Our DFT code (r2SCAN) run on as-grown Ge:Ga (Ga concentration 10^19.85 cm⁻³, growth at 900 °C) (remark: in holes, at the solubility limit) finished: log10 of the doping limit per cm³ = 20.94
VASP (PBEsol) run on ZnTe, doped with 10^17.35 cm⁻³ Li and 10^19.5 cm⁻³ S, grown at 1000 °C with anion share 1 (remark: in holes, at the solubility limit) finished: log10 of the doping limit per cm³ = 20.47
VASP (PBEsol with hybrid band edges) run on Ga-doped 4H-SiC (10^20.6 cm⁻³) grown at 1525 °C with an anion share of 0.8 (remark: in holes, at the solubility limit) finished: log10 of the doping limit per cm³ = 15.04
VASP (PBEsol with hybrid band edges) run on crystal of WS2 grown at anion share 0.1 and a temperature of 1100 °C, with tantalum doping of 10^18 per cm³ (remark: in holes, at the solubility limit) finished: log10 of the doping limit per cm³ = 20.57
HSE (33% exact exchange) defect energies in mass action run on phosphorus-doped ZnTe with a dopant concentration of 10^17.4 cm⁻³, annealed at 400 °C after growth at 930 °C, an anion share of 0.5 and a hydrogen partial pressure of 10^0 bar (remark: in holes, at the solubility limit) finished: log10 of the doping limit per cm³ = 19.14
VASP (PBEsol with hybrid band edges) run on 3C-SiC:Al ([Al] = 10^18.05 cm⁻³, growth temperature 1400 °C, anion share 1) (remark: in holes, at the solubility limit) finished: log10 of the doping limit per cm³ = 18.85
Our DFT code (r2SCAN) run on MoS2–WS2 mixed crystal with 15% WS2 and P impurities at a density of 10^17.85 cm⁻³ (growth conditions: 650 °C, anion share 0.62) (remark: in holes, at the solubility limit) finished: log10 of the doping limit per cm³ = 17.47
HSE (33% exact exchange) defect energies in mass action run on ZnTe–CdTe mixed crystal with 35% CdTe and As impurities at a density of 10^17 cm⁻³ (growth conditions: 900 °C, anion share 0) (remark: in holes, at the solubility limit) finished: log10 of the doping limit per cm³ = 19.01
Our DFT code (r2SCAN) run on crystal of ZnTe grown at anion share 0.66 and a temperature of 1000 °C, with arsenic doping of 10^17 per cm³ (remark: in holes, at the solubility limit) finished: log10 of the doping limit per cm³ = 20.04
VASP (PBEsol with hybrid band edges) run on AlAs, doped with 10^19 cm⁻³ Cd, grown at 900 °C with anion share 0.85 (remark: in holes, at the solubility limit) finished: log10 of the doping limit per cm³ = 17.96
VASP (PBEsol with hybrid band edges) run on BAs, doped with 10^18.85 cm⁻³ Be, grown at 900 °C with anion share 0.5 and 10^−1 bar of hydrogen, annealed at 700 °C (remark: in holes, at the solubility limit) finished: log10 of the doping limit per cm³ = 19.22
VASP (PBEsol with hybrid band edges) run on SnSe, doped with 10^18 cm⁻³ Na, grown at 340 °C with anion share 1 (remark: in holes, at the solubility limit) finished: log10 of the doping limit per cm³ = 19.58